| Crystal | System | Theory | Remark | Result |
|---|---|---|---|---|
| Ru(DMPD)2/H$_{2}$O thermal ALD process for Ru on Ru(10-11) | doses: 10 Pa for 2 s then 100 Pa for 10 s, with 5 s purges, dmpd: 2,4-dimethylpentadienyl | a mean-field microkinetic model on r2SCAN+rVV10//rev-vdW-DF2 (worse than guessing on published processes) | this model missed its lab check; the model has no sink for the precursor's carbon, so any that stays limits growth | onset temperature of the ALD window in a scan from 50 to 400 °C 250 °C |
| Ga-Zn-O in the amorphous phase (Ga:Zn at. ratio 2:1) | Zn atom (bonded to 4 O; 3.46 Å from the defect) at interstitial H (charge -1; as H on metal; nearest metals Ga at 1.6 Å, Zn at 2.1 Å, Zn at 2.8 Å, Ga at 2.9 Å and Zn at 3.5 Å) | LAK on r2SCAN geometries | such values missed their lab check; a learned potential made the glass; usually not the lowest form at this charge; includes a lasting rearrangement of the glass | ⁶⁷Zn NQCC (C_Q) -24.4 MHz |
| In-Ga-Zn oxide (amorphous, 1:1:2 metal atomic ratio) | Ga atom (bonded to 4 O; 3.25 Å from the defect) at an O vacancy holding one H (charge -1; as H on metal; the missing O was bonded to 2 In and 2 Zn; nearest metals Zn at 1.9 Å, In at 2.1 Å, Zn at 2.7 Å, In at 3.0 Å and Ga at 3.2 Å) | DFT-r2SCAN | such values missed their lab check; a learned potential made the glass; metals trap two of the electrons, and in HSE06 such forms are almost never as stable as charge +1 | ⁷¹Ga C_Q 16.1 MHz; η$_{Q}$ 0.47 |
| interfacial O vacancy in the SiO$_{2}$/Si(001) model 3 | 0.1 Å into the amorphous SiO2 from interface 1, total charge 0, reaction: Si-Si + NH3 → Si-NH2 + H-Si | HISS + transition-state theory with a kT/h prefactor | one path at one site in one model; the bonds that change differ from those named; may include a change elsewhere in the stack; not checked against measurements | common logarithm of the forward rate coefficient in s⁻¹, with zero-point correction, at 125 °C -7.8; common logarithm of the forward rate coefficient in s⁻¹, with zero-point correction, at 400 °C 0.9; log10 of the ZPE-corrected reverse rate constant in s⁻¹ at 125 °C -15.6; log10 of the ZPE-corrected reverse rate constant in s⁻¹ at 400 °C -3.7 |